With ωB97M-V//r2SCAN+rVV10, we obtain for the reaction Si* + F* + Htfac(g) → Si(tfac)* + HF(g) (tfac = trifluoroacetylacetonate) at a top Si atom (originally bonded to 3 O and 1 F) on alpha-cristobalite SiO₂ (101) surface bearing 4.9 F per square nanometre (surface area of 1.63 nm² per cell) (remark: not checked against measurements) a reaction energy of the ligand's uptake of 0.52 eV. With HSE06-D3(BJ)//r2SCAN+rVV10, we obtain for the reaction AlCl* + F* + HCl(g) → AlCl2* + HF(g) at a top Al atom (originally bonded to 4 F and 2 O) on amorphous AlOF (in a rebuilt form of the surface, 1.39 nm² cell) (remark: not checked against measurements; a state may be metastable; one site of one small amorphous model) a reaction energy of the ligand's uptake of 0.29 eV. With HSE06-D3(BJ)//r2SCAN+rVV10, we obtain for the reaction Hf(PEt3)* + PEt3(g) → Hf(PEt3)2* at a top Hf atom (originally bonded to 4 O and 3 Cl) on chlorinated monoclinic HfO2(-111), with 9.2 Cl per nm² (1.31 nm² cell) (remark: not checked against measurements; a state may be metastable; crowded by its periodic images; includes the strain of a crowded layer; may include a rearrangement of the surface) a reaction energy of the ligand's uptake of -1.38 eV. With RPBE//r2SCAN+rVV10, we obtain for the reaction Hf(CH3)* + F* + Al(CH3)3(g) → Hf(CH3)2* + AlF(CH3)2(g) at a top Hf atom (originally bonded to 6 F) on (100) surface of HfF₄ (surface area of 1.52 nm² per cell) (remark: not checked against measurements) a reaction energy of the ligand's uptake of 0.64 eV. Calculations on the reaction AlBr2* + F* + SiBr4(g) → AlBr3* + SiFBr3(g) at a top Al atom (originally bonded to 3 F and 3 O) on fluorinated α-Al₂O₃(0001) with 10.2 F/nm² (rebuilt surface, 1.37 nm² simulation cell) with r2SCAN+rVV10 (remark: not checked against measurements; a state may be metastable; the starting site has a lower form; the surface has many rebuilt forms, and lower ones may exist) yield a reaction energy of the ligand's uptake of -0.07 eV. With ωB97M-V//r2SCAN+rVV10, we obtain for the reaction Ni(CH3)* + F* + CH4(g) → Ni(CH3)2* + HF(g) at a top Ni atom (originally bonded to 5 F) on NiF2(110) (1.20 nm² cell) (remark: not checked against measurements; includes a rearrangement of the surface) a reaction energy of the ligand's uptake of 3.22 eV. Calculations on the reaction HfH2* + F* + SiH4(g) → HfH3* + SiH3F(g) at a top Hf atom (originally bonded to 6 F) on HfF₄ (amorphous) (surface area of 1.39 nm² per cell) with RPBE//r2SCAN+rVV10 (remark: not checked against measurements; includes a rearrangement of the surface; one site of one small amorphous model) yield a reaction energy of the ligand's uptake of 0.47 eV. Calculations on the reaction GaCl2* + F* + HCl(g) → GaCl3* + HF(g) at a top Ga atom (originally bonded to 5 F) on GaF₃ (amorphous) (surface area of 1.39 nm² per cell) with r2SCAN+rVV10 (remark: not checked against measurements; a state may be metastable; one site of one small amorphous model) yield a reaction energy of the ligand's uptake of 0.05 eV. With HSE06-D3(BJ)//r2SCAN+rVV10, we obtain for the reaction Zr* + F* + Si(CH3)3(OCH3)(g) → Zr(OCH3)* + SiF(CH3)3(g) at a top Zr atom (originally bonded to 6 F) on β-ZrF₄(1̄11) slab (surface area of 1.80 nm² per cell) (remark: not checked against measurements) a reaction energy of the ligand's uptake of -0.46 eV. Calculations on the reaction Cu(HCOO)* + HCOOH(g) → Cu(HCOO)2* + 0.5 H2(g) at the added Cu atom (originally bonded to 3 Cu) on Cu(111) with an adatom (1.37 nm² cell) with r2SCAN+rVV10 (remark: not checked against measurements; a state may be metastable) yield a reaction energy of the ligand's uptake of -0.89 eV. Calculations on the reaction Sn(CH3)* + F* + CH4(g) → Sn(CH3)2* + HF(g) at a top Sn atom (originally bonded to 6 F) on (001) surface of SnF₄ (surface area of 1.65 nm² per cell) with RPBE//r2SCAN+rVV10 (remark: not checked against measurements; a state may be metastable) yield a reaction energy of the ligand's uptake of 2.27 eV. Calculations on the reaction Cu(NH3)* + NH3(g) → Cu(NH3)2* at a top Cu atom (originally bonded to 4 Cl) on CuCl2(001) (1.67 nm² cell) with RPBE//r2SCAN+rVV10 (remark: not checked against measurements; a lower magnetic state may exist; a state may be metastable; its electronic state is in doubt) yield a reaction energy of the ligand's uptake of -0.22 eV. Calculations on the reaction Zr* + F* + Si(CH3)3(OCH3)(g) → Zr(OCH3)* + SiF(CH3)3(g) at a top Zr atom (originally bonded to already come out onto the surface, 6.4 Å from its site, and has 6 F) on fluorinated monoclinic ZrO2(-111), with 18.0 F per nm² (in a rebuilt form of the surface, 1.33 nm² cell) with ωB97M-V//r2SCAN+rVV10 (remark: not checked against measurements; includes a rearrangement of the surface; the surface has many rebuilt forms, and lower ones may exist; the surface is metastable, as it has a lower form) yield a reaction energy of the ligand's uptake of -0.50 eV. With rev-vdW-DF2//r2SCAN+rVV10, we obtain for the reaction Zn* + F* + Si(CH3)3(OCH3)(g) → Zn(OCH3)* + SiF(CH3)3(g) at a top Zn atom (originally bonded to 5 F) on (110) surface of ZnF₂ (surface area of 1.65 nm² per cell) (remark: not checked against measurements) a reaction energy of the ligand's uptake of -0.57 eV. Calculations on the reaction Zn(CH3COO)* + CH3COOH(g) → Zn(CH3COO)2* + H* (on O) at a top Zn atom (originally bonded to 3 O) on unmodified (101̄0) surface of B4-type (wurtzite) ZnO (surface area of 1.34 nm² per cell) with r2SCAN+rVV10 (remark: not checked against measurements; a state may be metastable) yield a reaction energy of the ligand's uptake of -1.75 eV. With r2SCAN+rVV10, we obtain for the reaction Ni* + CH3COOH(g) → Ni(CH3COO)* + H* (on O) at a top Ni atom (originally bonded to 5 O) on bare NiO(100) (1.38 nm² cell) (remark: not checked against measurements) a reaction energy of the ligand's uptake of -1.45 eV.